compound  space group  case  method  remark  result
Al7BN8  Cm, no. 8  Nb replacing Al (Nb_Al), ordered alloy, Wyckoff 4b, NN: 4 N, d_avg = 1.90 Å, Δμi = 0 vs. pure elements  DFT-HSE06  a hybrid suits this metal reservoir poorly; not checked against measurements  formation energy with the Fermi level at midgap 2.27 eV; preferred defect charge q with the electron chemical potential at mid-gap 2 e; defect formation energy of the +2 charge state for EF at the valence band edge -2.78 eV; defect formation energy of the +1 charge state for EF at the valence band edge 0.04 eV; defect formation energy of the 0 charge state for EF at the valence band edge 3.47 eV; defect formation energy of the -1 charge state for EF at the valence band edge 7.61 eV
MgZn7Se8  F-43m  Sc on Zn's site, an ordered alloy, on the 4b site with 4 Se neighbours at a mean 2.47 Å, with the pure elements as reservoirs  DFT-HSE06  a hybrid suits this metal reservoir poorly; not checked against measurements  formation energy with the Fermi level at midgap -1.75 eV; preferred defect charge q with the electron chemical potential at mid-gap 1 e; defect formation energy of the +1 charge state for EF at the valence band edge -3.00 eV
rhombohedral AlLaO3  -  Pd interstitial (Pd_i), Δμi = 0 for all elements, relative to the elemental phases  rev-vdW-DF2 with HSE06 band edges  a lower state may be missing; not checked against measurements  formation energy with the Fermi level at midgap 6.85 eV; preferred defect charge q with the electron chemical potential at mid-gap 2 e
tetragonal BaTiO3  P4mm  Sc on Ba's site, with the pure elements as reservoirs  r2SCAN with HSE06 band edges  the perfect host is probably unstable at 0 K; not checked against measurements  formation energy with the Fermi level at midgap -0.97 eV; preferred defect charge q with the electron chemical potential at mid-gap 1 e
wurtzite CdSe  P63mc  Be on Cd's site, with the pure elements as reservoirs  rev-vdW-DF2 with HSE06 band edges  not checked against measurements  formation energy with the Fermi level at midgap -0.28 eV; preferred defect charge q with the electron chemical potential at mid-gap 0.00 e
ordered Ga0.25Al0.75P  P-43m, no. 215  Si replacing Al (Si_Al), chemically ordered alloy, elemental reservoirs (Δμi = 0 for all species)  r2SCAN with HSE06 band edges  not checked against measurements  formation energy with the Fermi level at midgap 1.06 eV; preferred defect charge q with the electron chemical potential at mid-gap 1 e
ordered Mg0.25Zn0.75Se  P-43m, no. 215  Pt replacing Zn (Pt_Zn), chemically ordered alloy, elemental reservoirs (Δμi = 0 for all species)  r2SCAN with HSE06 band edges  not checked against measurements  formation energy with the Fermi level at midgap 3.01 eV; preferred defect charge q with the electron chemical potential at mid-gap 0.00 e
HfZrO4  Cmmm  Be on Zr's site, with the pure elements as reservoirs  r2SCAN with HSE06 band edges  not checked against measurements  formation energy with the Fermi level at midgap 5.75 eV; preferred defect charge q with the electron chemical potential at mid-gap -2 e
2H-MoTe2  -  Er replacing Mo (Er_Mo), Δμi = 0 for all elements, relative to the elemental phases  rev-vdW-DF2 with HSE06 band edges  the guest's 4f shell is frozen; not checked against measurements  formation energy with the Fermi level at midgap -0.65 eV; preferred defect charge q with the electron chemical potential at mid-gap -1 e
ordered AlSb0.5As0.5  P-4m2, no. 115  F interstitial (F_i), chemically ordered alloy, elemental reservoirs (Δμi = 0 for all species)  r2SCAN+rVV10 with HSE06 band edges  a lower state may be missing; not checked against measurements  formation energy with the Fermi level at midgap -3.39 eV; preferred defect charge q with the electron chemical potential at mid-gap -1 e
ordered Ga0.875Al0.125As  F-43m, no. 216  Ta replacing Ga (Ta_Ga), ordered alloy, Wyckoff position 4a, coordinated by 4 As at an average distance of 2.46 Å, chemical potentials referenced to the elemental phases  r2SCAN with HSE06 band edges  not checked against measurements  formation energy with the Fermi level at midgap 2.27 eV; preferred defect charge q with the electron chemical potential at mid-gap 0.00 e
zircon-type ZrSiO4  -  Pt interstitial (Pt_i), Δμi = 0 for all elements, relative to the elemental phases  rev-vdW-DF2 with HSE06 band edges  a lower state may be missing; not checked against measurements  formation energy with the Fermi level at midgap 6.02 eV; preferred defect charge q with the electron chemical potential at mid-gap 0.00 e
ordered In0.25Al0.75As  P-43m, no. 215  Si interstitial (Si_i), chemically ordered alloy, elemental reservoirs (Δμi = 0 for all species)  DFT-HSE06  a lower state may be missing; not checked against measurements  formation energy with the Fermi level at midgap 3.81 eV; preferred defect charge q with the electron chemical potential at mid-gap 0.00 e; defect formation energy of the +2 charge state for EF at the valence band edge 1.83 eV; defect formation energy of the 0 charge state for EF at the valence band edge 3.81 eV; defect formation energy of the -2 charge state for EF at the valence band edge 7.65 eV